Simulation summary

amorphous In-Ga oxide (In:Ga = 1:5), Ga atom (bonded to 5 O; to 6 O without the defect; 2.36 Å from the defect) at an O vacancy with two H 4.2 and 7.2 Å away (charge +2; as one H on metal and a hydroxyl; the missing O was bonded to 3 Ga; the metals nearest to the vacant site are Ga at 1.9 Å, Ga at 2.2 Å, Ga at 2.3 Å, Ga at 3.0 Å and Ga at 3.0 Å) by r2SCAN (remark: not checked against measurements; a learned potential made the glass; without the cell's charged background, about 0.2 eV higher per unit of positive charge; with the core hole its sign may differ) -> initial-state Ga 1s binding energy relative to the average for gallium in the defect-free film 0.30 eV, Ga 1s binding energy shift without final-state effects, relative to the same atom in the absence of the defect 0.32 eV
amorphous Ga₂O₃ (a-Ga₂O₃), Ga atom (bonded to 5 O; 3.19 Å from the defect) at interstitial H (charge -1; as H on metal; nearest metals Ga at 1.6 Å, Ga at 2.5 Å, Ga at 3.0 Å, Ga at 3.2 Å and Ga at 3.3 Å) by r2SCAN (remark: not checked against measurements; a learned potential made the glass; usually not the lowest form at this charge; includes a lasting rearrangement of the glass; without the cell's charged background, about 0.2 eV higher per unit of positive charge; with the core hole its sign may differ) -> initial-state Ga 1s binding energy relative to the average for gallium in the defect-free film -0.34 eV, Ga 1s binding energy shift without final-state effects, relative to the same atom in the absence of the defect -0.28 eV